Simulation summary

HLE17 run on Pd3Si4 (R-3m), +1.2% biaxial strain in the (0001) plane finished: theoretical band gap = 0.00 eV